Calculated properties

According to SCAN, orthorhombic Ta2ZnSn (#47) (remark: doubtful) has a mean Fermi velocity of 5.025 10⁵ m/s.